DFT results

Calculations on a top Cu atom (originally bonded to 3 Cl) carrying 1 OCH3 (the surface has 1 Cl fewer) on CuCl surface with (110) orientation (1.60 nm² cell) with r2SCAN+rVV10 (remark: the whole slab distorted, so it may not be the real surface) yield a Bader charge of the Cu atom of 0.64 e, a total Bader charge of the ligands of -0.60 e, an outward displacement of the Cu atom of -0.31 Å, a length of the Cu atom's shortest bond to the surface of 2.14 Å and a number of the Cu atom's remaining bonds to the surface of 1.
Calculations on the (B_C–V_Si) defect complex in 4H-silicon carbide (on the hexagonal site of C and the hexagonal site of Si, net spin 0 μB at charge +1 and 1 μB at charge 0) with r2SCAN (remark: one charge is never the lowest (negative U); the same atoms are lower as another defect; the spin is unsure; it has rearranged away from the named sites; such values missed their lab check) yield a relaxation energy (charge +1, from the geometry of charge 0) of 0.53 eV, a Huang Rhys factor (charge +1, from the geometry of charge 0) of 12, an effective phonon energy (charge +1, along the +1/0 configuration coordinate) of 38 meV, a relaxation energy (charge 0, from the geometry of charge +1) of 0.51 eV, a Huang Rhys factor (charge 0, from the geometry of charge +1) of 11 and an effective phonon energy (charge 0, along the +1/0 configuration coordinate) of 40 meV.
Calculations on a Zn atom (bonded to 4 O at 1.92 to 2.02 Å) in In-Ga-Zn oxide (amorphous, 1:3:6 metal atomic ratio) (defect-free, quenched sample 5) with r2SCAN with semicore states (remark: such values missed their lab check; a learned potential made the glass) yield a quadrupole coupling C_Q of ⁶⁷Zn of 24.7 MHz.
With PBEsol, we obtain for the band of the antisymmetric C-H stretch of CH3 bonded to N (2 modes per cell) at the reacting site after the step SiMe3(NMe2) → SiMe3* + NMe2* on Cu(111) with no preadsorbed species (0.9 nm² cell) (remark: not checked against measurements; the product may have lower forms) an infrared intensity (per cell, field normal to the surface) of 1.3 km/mol.
Calculations on an O atom (bonded to 1 In, 1 Ga and 1 Zn; 3.54 Å from the defect) at interstitial H (charge -1; as H on metal; nearest metals Ga at 1.8 Å, In at 1.9 Å, Ga at 2.6 Å, In at 2.8 Å and Zn at 3.5 Å) in InGaZnO4 quenched into the amorphous state at 3 K ps⁻¹ with r2SCAN (remark: such values missed their lab check; a learned potential made the glass; usually not the lowest form at this charge; includes a lasting rearrangement of the glass) yield a quadrupole coupling C_Q of ¹⁷O of 5.24 MHz and a field-gradient asymmetry η of 0.62.
Calculations on anatase TiO2 (I41/amd) with Hf on 3.12% of the Ti sites (9.1×10²⁰ cm⁻³) (periodic array of neutral dopants, at the undoped r2SCAN lattice, no spin-orbit coupling) with r2SCAN (remark: not checked against measurements) yield a band velocity relative to the undoped band's (corrected for the array's band folding, conduction band, at the level that one electron per dopant would reach) of 1, a spectral weight kept by the unfolded band (conduction band, at the level that one electron per dopant would reach) of 95 %, a share of the band on Hf (conduction band, at the level that one electron per dopant would reach) of 0.4 % and a share of the band on the replaced atom before doping (conduction band, at the level that one electron per dopant would reach) of 3.0 %.
With r2SCAN+rVV10//rev-vdW-DF2, we obtain for the H adatom on PF3-precovered, Si-terminated CoSi2(111) (1.8 PF3 per nm²) (1.12 nm² cell) (remark: the same calculation in rev-vdW-DF2 missed its lab check on clean surfaces) a formation energy (against H2(g)) of -0.46 eV and a change in adsorption energy from the clean surface (positive if weaker) of 0.04 eV.
Calculations on the (Hf_Zr–O_i) defect complex in m-zirconia (charge +1, spin 1/2, about C1 symmetry, nucleus: O with 1 O at 1.37 Å, 2 Zr at 2.19 to 2.30 Å and 1 Hf at 2.36 Å, 1.37 Å from the atom with the most spin) with r2SCAN on HSE06 geometries (remark: this charge is never the stable one) yield a quadrupole coupling eQVzz/h of ¹⁷O of -15.3 MHz and a net spin on the atom (in its Voronoi cell) of 0.162 electrons.
Calculations on Au_Mo substitutional defect in amorphous Mo2C (mean over sites) with PBEsol on r2SCAN geometries (remark: not checked against measurements; a learned potential made the glass; some hops end in hardly any well; sites were chosen for an easy hop of the host's atom) yield a barrier to hop into a neighbouring Mo vacancy of 0.24 eV.
Calculations on Ge on Si's site near the interface of SiO2 on Si0.75Ge0.25(001) strained to Si (2.2 Å into the amorphous SiO2 from interface 1, at a site bonded to 4 O, Fermi level at the VBM of Si0.75Ge0.25, against Ge and Si) with r2SCAN (remark: one site in one model; not checked against measurements) yield a formation energy (charge 0) of 3.74 eV.
Calculations on Pd_i in 2H-molybdenum diselenide (in the growth that favours it most, with chemical potentials relative to the elements of -0.02 eV for Pd) with r2SCAN+rVV10 with HSE06 band edges (remark: a lower state may be missing; not checked against measurements) yield a formation energy with Fermi level at valence band top (charge 0) of 1.39 eV and a formation energy with Fermi level in mid gap of 1.39 eV.
With r2SCAN molecular dynamics, we obtain for the recoil ejection of HfF from the surface of initially bare amorphous HfO2, then modified (O replaced by 2 F: 2.5 per nm²) (kick along the outward normal to the group HfF as a whole, which has 2 Hf-O and 2 Hf-F bonds to the surface and whose Hf lies 1.83 Å below the highest atom, 1.19 nm² cell at 0 K, one trajectory after a recoil of 17.18 eV, the departing fragment being the kicked atoms with any ligands that hung on them, less any that have broken away) (remark: a learned potential made the glass) a rise of the departing fragment (at 144.86 fs) of 3.51 Å and a rise of the departing fragment (at 177.14 fs) of 4.02 Å.
With r2SCAN, we obtain for W diffusion via vacancies in dinickel silicide (Ni2Si) [Pnma, no. 62] (on Ni's site, paired with a vacancy of Ni, axes b < a < c, rich limits set by the pure elements or spontaneous vacancies, ignoring other compounds) (remark: this method missed its lab check; diffusion in real samples may be far faster) an activation energy of diffusion with equilibrium vacancies (Ni-rich) of 2.81 eV and an activation energy of diffusion with equilibrium vacancies (Si-rich) of 2.02 eV.
With PBEsol ΔSCF on r2SCAN+rVV10 geometries, we obtain for a C atom (in C16H40N4Ta, which has no bond to the surface; bonded to 2 H, N and C; one of 6 alike) of reacted Ta(NtBu)(NEt2)3 (turned into C16H40N4Ta (with H from the slab, with no bond to the surface)) on H/Ru(0001) (1 ML, fcc hollow) (coverage 0.63 per nm²) (remark: its lab check passed, but had no case like this; other products may be lower; the hole is probably overscreened in this small cell; a charge-transfer final state, so the main line may lie higher) a core-level C 1s binding energy (from the Fermi level, calibrated to one measured line) of 286.91 eV.
Calculations on two H trapped at one O vacancy in amorphous In–Ga–O with an In:Ga cation ratio of 1:5 (mean over sites) with r2SCAN + transition-state theory (remark: a learned potential made the glass; not checked against measurements) yield a log10 of the lowest-barrier hop's rate per second (charge 0, from two H on metals to one H on metal and a hydroxyl, at 100 °C) of -0.4, a log10 of the lowest-barrier hop's rate per second (charge 0, from two H on metals to one H on metal and a hydroxyl, at 250 °C) of 3.4 and a log10 of the lowest-barrier hop's rate per second (charge 0, from two H on metals to one H on metal and a hydroxyl, at 400 °C) of 5.6.
With HISS, we obtain for a regular Si atom (as a self-trapping site) near the interface of SiO2 on Si(001) (2.3 Å into the amorphous SiO2 from interface 2, at a site bonded to 4 O, Fermi level at the VBM of Si) (remark: one site in one model; not checked against measurements) a formation energy from the neutral site as built (charge 0) of 0.00 eV.